Q: What does r2SCAN meta-GGA give for a defect pair of a Si atom occupying a Hf lattice site and a W atom occupying a Hf lattice site in baddeleyite-type hafnium dioxide (charge +2)?
A: The Bader charge of Hf (one atom 4.5 Å from the defect's centre) is 2.66 e and the Bader charge of Hf (one atom 4.6 Å from the defect's centre) is 2.66 e.